## Co2FeSi (P4/mmm)
DFT-PBEsol results
density: 7.939 g/cm³
mean distance to the nearest neighbour: 2.364 Å